DFT results

Zn₂Cd₂S₃Se (space group Amm2) / r²SCAN / lattice constant a: 3.990 Å / lattice constant b: 8.035 Å / lattice constant c: 11.54 Å / density: 4.766 g/cm³ / mean distance to the nearest neighbour: 2.415 Å
P₂Se (space group P2₁/m), -1.5% (001) biaxial strain / r2SCAN+D3(BJ) / lattice constant a: 5.206 Å / lattice constant b: 3.326 Å / lattice constant c: 7.490 Å / density: 3.792 g/cm³ / mean distance to the nearest neighbour: 2.262 Å / shortest distance from Se to its first shell of neighbours: 2.303 Å
Sn₃AgAu₄ (space group Pmm2), uniaxial [001] strain of +2% / r²SCAN / lattice constant a: 4.254 Å / lattice constant b: 5.641 Å / lattice constant c: 7.422 Å / density: 11.67 g/cm³ / mean distance to the nearest neighbour: 2.808 Å / shortest distance from Ag to its first shell of neighbours: 2.831 Å
Cu₅Ag (space group P4/mmm), uniaxial [110] strain of -0.75% / r²SCAN (remark: doubtful: the k-mesh, or the interpolation on it, may be too coarse) / lattice constant a: 2.658 Å / lattice constant c: 10.56 Å / shortest distance from Cu to its first shell of neighbours: 2.492 Å / mean transverse strain: 0.304 %
WC-type ZrSe / GGA-PBEsol / lattice constant a: 3.530 Å / lattice constant c: 3.599 Å / density: 7.278 g/cm³ / mean distance to the nearest neighbour: 2.719 Å / shortest distance from Zr to another atom: 2.719 Å
BaSrMg2Ge2 (space group P4mm) / r²SCAN / lattice constant a: 4.618 Å / lattice constant c: 7.757 Å / density: 4.205 g/cm³ / mean distance to the nearest neighbour: 3.021 Å / mean distance from Ge to its 4 nearest neighbours: 2.831 Å
B₃PAsSb (space group P3m1), uniaxial [0001] strain of -0.8% / r²SCAN / lattice constant a: 3.445 Å / lattice constant c: 8.391 Å / density: 5.008 g/cm³ / mean distance to the nearest neighbour: 2.041 Å / shortest distance from Sb to its first shell of neighbours: 2.167 Å / longest distance from Sb to its first shell of neighbours: 2.267 Å
Tl₃TeBr (space group C2/m) / HSE / lattice constant a: 12.57 Å / lattice constant b: 4.612 Å / lattice constant c: 13.53 Å / density: 7.117 g/cm³ / mean distance to the nearest neighbour: 3.222 Å / β of the conventional cell: 102.5 °
ZnTe (space group F4̄3m), under 2 GPa / r²SCAN / lattice constant a: 6.039 Å / density: 5.820 g/cm³ / mean distance to the nearest neighbour: 2.615 Å / shortest distance from Zn to its first shell of neighbours: 2.615 Å / longest distance from Zn to its first shell of neighbours: 2.615 Å / change in volume: -3.625 %; vs observed: ZnTe (F-43m) at ambient pressure: a = 6.101 Å, density 5.72 g/cm³
Ta₂O₅ (space group Pmmn), +3% (001) biaxial strain / r²SCAN / lattice constant a: 3.951 Å / lattice constant b: 13.39 Å / lattice constant c: 3.845 Å / density: 7.211 g/cm³ / mean distance to the nearest neighbour: 1.962 Å / shortest distance from O to its first shell of neighbours: 1.924 Å; vs observed: unstrained Ta2O5 (orthorhombic): density 8 g/cm³
Al₆WMoTi₄ (space group C2/m), uniaxial [010] strain of -0.8% / r²SCAN / lattice constant a: 8.077 Å / lattice constant b: 8.341 Å / lattice constant c: 5.904 Å / density: 5.625 g/cm³ / mean distance to the nearest neighbour: 2.710 Å / shortest distance from W to its first shell of neighbours: 2.698 Å
InCu₂LaO₄ (space group P3̄m1), +1.5% (0001) biaxial strain / HSE / lattice constant a: 3.650 Å / lattice constant c: 11.32 Å / density: 5.653 g/cm³ / mean distance to the nearest neighbour: 1.947 Å / shortest distance from Cu to its first shell of neighbours: 1.812 Å / longest distance from Cu to its first shell of neighbours: 1.822 Å
NbTaO₂Br₄I₂ (space group Cm), uniaxial [001] strain of -0.8% / r2SCAN+D3(BJ) / lattice constant a: 14.02 Å / lattice constant b: 3.834 Å / lattice constant c: 11.99 Å / density: 5.229 g/cm³ / mean distance to the nearest neighbour: 2.327 Å / shortest distance from Br to its first shell of neighbours: 2.436 Å
Al2BAs3 (space group P3m1) / r²SCAN / lattice constant a: 3.813 Å / lattice constant c: 9.480 Å / density: 4.027 g/cm³ / mean distance to the nearest neighbour: 2.270 Å / shortest distance from Al to its first shell of neighbours: 2.388 Å / longest distance from Al to its first shell of neighbours: 2.461 Å
SnHf₂S₂Se₄ (space group P3m1), uniaxial [112̄0] strain of -1% / r2SCAN+D3(BJ) / lattice constant a: 3.726 Å / lattice constant c: 18.39 Å / density: 6.468 g/cm³ / mean distance to the nearest neighbour: 2.619 Å / shortest distance from Se to its first shell of neighbours: 2.655 Å / longest distance from Se to its first shell of neighbours: 2.684 Å
Sn₂SSe₂Te (space group P3m1) / r2SCAN+D3(BJ) / lattice constant a: 3.854 Å / lattice constant c: 12.47 Å / density: 5.746 g/cm³ / mean distance to the nearest neighbour: 2.720 Å